Computed values

r2SCAN-L run on α-cristobalite germanium(IV) oxide, +2.25% uniaxial strain along [100], other dimensions held finished: computed energy gap = 3.5 eV; vs experimental value: unstrained GeO2 (rutile, P42/mnm): band gap = 4.68 eV
HSE06 hybrid DFT run on Zr2GaN in R-3m, on the lattice of Ti2GaN finished: computed energy gap = 0.0 eV
HSE06 hybrid DFT run on PtPd2Al in Fmmm finished: computed energy gap = 0.0 eV
DD-r2SCANH run on HgZnS2 in Pna21, +1% biaxial strain in the (001) plane finished: computed energy gap = 2.0 eV
mBJ run on RbLiZnO2 in I-4m2 finished: computed energy gap = 4.0 eV
QSGW run on AlGa2P2Sb in Cm finished: computed energy gap = 1.7 eV
mBEEF run on Zr3TiSe2Te6 in P2/m, +2% biaxial strain in the (001) plane finished: computed energy gap = 0.0 eV
DSH run on Mg2SnZn2Te5 in Imm2, on the lattice of Cd2SnZn2Te5 finished: computed energy gap = 1.7 eV